First-principles data

## trigonal Pd3P2S8(0001) on hexagonal BeO(10-10)
r2SCAN+rVV10 with HSE06 band edges results
valence band lineup (Pd3P2S8 measured from BeO): 1.42 eV
conduction band lineup (Pd3P2S8 measured from BeO): -5.66 eV

## tetragonal Sn(101)/InSe(0001) [P-6m2] junction
r2SCAN+rVV10 results
closest atomic contact across the interface: 3.37 Å
interface dipole: -0.26 eV

## tetragonal NbPd3(001)/orthorhombic Na2S5(011) junction
r2SCAN+rVV10 results
closest atomic contact across the interface: 2.40 Å
interface dipole: 0.39 eV

## cubic LaTe(100)/orthorhombic ScAlN2(010) [wurtzite (10-10)] junction
r2SCAN+rVV10 results
remark: this method failed a lab check: work of separation
work per unit area to separate the interface into two free surfaces: 1.13 J m⁻²

## hexagonal GaN(11-20) on zinc-blende BN(110)
r2SCAN+rVV10 with HSE06 band edges results
valence band lineup (GaN measured from BN): 0.74 eV
conduction band lineup (GaN measured from BN): -1.85 eV

## cubic VN(100)/layered hexagonal MgMoN2(10-12) junction
r2SCAN+rVV10 results
remark: this method failed a lab check: work of separation
work per unit area to separate the interface into two free surfaces: 2.48 J m⁻²

## WP2 on BP(110)
r2SCAN with HSE06 band edges results
remark: this method failed its lab check
n-type SBH: 0.93 eV
p-type SBH: 1.01 eV

## loellingite FeAs2(010) on m-LaVO4(010)
r2SCAN+rVV10 with HSE06 band edges results
valence band lineup (FeAs2 measured from LaVO4): 2.86 eV
conduction band lineup (FeAs2 measured from LaVO4): -0.93 eV